At the r2SCAN level, IrBa₂O₄ [P4/mmm, #123] shows a quadrupole coupling size (O) of 3.55 MHz and a highest NQR line (O) of 1.06 MHz. According to r2SCAN, Cu₂CsSe₂ [I4/mmm, #139] has a quadrupole coupling size (Cu) of 14.8 MHz, a highest NQR line (Cu) of 7.40 MHz, a field gradient Vzz (Se) of -9.46 ×10²¹ V/m² and a field gradient's asymmetry (Se) of 0.00. At the r2SCAN level, MgCu₂SiSe₂S₂ [Fmm2, #42] shows a quadrupole coupling size (Mg) of 5.86 MHz, a highest NQR line (Mg) of 1.69 MHz, a field gradient Vzz (Si) of -0.064 ×10²¹ V/m², a field gradient's asymmetry (Si) of 0.63, a field gradient Vzz (Se) of 25.0 ×10²¹ V/m² and a field gradient's asymmetry (Se) of 0.10. At the r2SCAN level, Al₂RuNi [P4/mmm, #123] shows a quadrupole coupling size (Ru) of 36.2 MHz, a highest NQR line (Ru) of 10.9 MHz, a field gradient Vzz (Al) of 0.27 ×10²¹ V/m², a field gradient's asymmetry (Al) of 0.00, a quadrupole coupling size (Al) of 0.960 MHz and a highest NQR line (Al) of 0.288 MHz. According to r2SCAN, ScCuGa2 [Cmcm] has a quadrupole coupling size (Cu) of 8.57 MHz and a highest NQR line (Cu) of 4.72 MHz. According to r2SCAN+rVV10, LiCs₂PS₄ [Fddd, #70] has a quadrupole coupling size (Li) of 0.011 MHz, a highest NQR line (Li) of 0.005 MHz, a field gradient Vzz (P) of 0.116 ×10²¹ V/m², a field gradient's asymmetry (P) of 0.65, a field gradient Vzz (S) of 18.9 ×10²¹ V/m² and a field gradient's asymmetry (S) of 0.03. According to r2SCAN, Mg₂BaO₃ [Immm, #71] has a quadrupole coupling size (Mg) of 1.16 MHz and a highest NQR line (Mg) of 0.338 MHz. At the r2SCAN level, Sc2ZrIr [Pnma] shows a quadrupole coupling size (Zr) of 38.8 MHz and a highest NQR line (Zr) of 11.0 MHz. At the r2SCAN level, ZnIr₉Zr₂ [P4/mmm, #123] shows a quadrupole coupling size (Zn) of 2.60 MHz and a highest NQR line (Zn) of 0.781 MHz. At the r2SCAN+U level, Mg₂CuF₆ [P4₂/mnm, #136] shows a quadrupole coupling size (Mg) of 5.46 MHz and a highest NQR line (Mg) of 1.49 MHz. At the r2SCAN level, manganese aluminum [Pnma, #62] shows a quadrupole coupling size (Al) of 3.15 MHz and a highest NQR line (Al) of 0.928 MHz. At the r2SCAN level, Sn₄ZnBa [Cmcm, #63] shows a quadrupole coupling size (Zn) of 5.22 MHz and a highest NQR line (Zn) of 1.39 MHz. At the r2SCAN level, Sn₃PdRh₄La₂ [P-4m2, #115] shows a quadrupole coupling size (Pd) of 49.5 MHz and a highest NQR line (Pd) of 14.9 MHz. At the r2SCAN level, Co₂CaSi₂N [I4/mmm, #139] shows a quadrupole coupling size (N) of 0.315 MHz and a highest NQR line (N) of 0.236 MHz. According to r2SCAN, InFeCsH₆ [P312, #149] has a quadrupole coupling size (H) of 0.072 MHz and a highest NQR line (H) of 0.061 MHz. At the r2SCAN+rVV10 level, C₁₁H₁₇CoNO₇S₂ [C2/c, #15] shows a quadrupole coupling size (Co) of 156 MHz, a highest NQR line (Co) of 32.8 MHz, a field gradient Vzz (S) of -20.3 ×10²¹ V/m², a field gradient's asymmetry (S) of 0.39, a quadrupole coupling size (S) of 34.1 MHz and a highest NQR line (S) of 17.5 MHz. At the r2SCAN level, Pt₆CrV [P-6m2, #187] shows a quadrupole coupling size (Cr) of 3.09 MHz and a highest NQR line (Cr) of 1.54 MHz. According to r2SCAN, Ti₂KSbO₆ [C2/c, #15] has a quadrupole coupling size (Ti) of 23.0 MHz, a highest NQR line (Ti) of 4.75 MHz, a field gradient Vzz (Sb) of -34.0 ×10²¹ V/m², a field gradient's asymmetry (Sb) of 0.11, a quadrupole coupling size (Sb) of 447 MHz and a highest NQR line (Sb) of 134 MHz. According to r2SCAN, Ta₂InBiO₈ [P-1, #2] has a quadrupole coupling size (In) of 114 MHz and a highest NQR line (In) of 17.6 MHz. According to r2SCAN, vanadium diantimonide [I4/mcm, #140] has a quadrupole coupling size (Sb) of 133 MHz and a highest NQR line (Sb) of 38.3 MHz. According to r2SCAN, RuMn₂Se₄ [C2/m, #12] has a quadrupole coupling size (Ru) of 38.7 MHz and a highest NQR line (Ru) of 11.6 MHz. According to r2SCAN, Au₂PdMn [P4/mmm, #123] has a quadrupole coupling size (Pd) of 55.8 MHz and a highest NQR line (Pd) of 16.7 MHz. At the r2SCAN level, PdNb₂Ta [Cmmm, #65] shows a quadrupole coupling size (Nb) of 33.2 MHz, a highest NQR line (Nb) of 5.52 MHz, a field gradient Vzz (Pd) of -4.65 ×10²¹ V/m², a field gradient's asymmetry (Pd) of 0.05, a quadrupole coupling size (Pd) of 74.2 MHz and a highest NQR line (Pd) of 22.2 MHz. At the r2SCAN level, Ga₃CuBa [Cmcm, #63] shows a quadrupole coupling size (Cu) of 12.2 MHz and a highest NQR line (Cu) of 6.18 MHz.